With BEEF-vdW, we obtain for Hf2VMo3Si3 (Amm2) an average volume per atom of 15.8 Å³/atom.
Calculations on a neutral Sb-on-Cu antisite in Cu4SnSb (F-43m) (24-atom cell, from the pure elements) with PBEsol yield a ΔE$_{f}$ of 1.30 eV.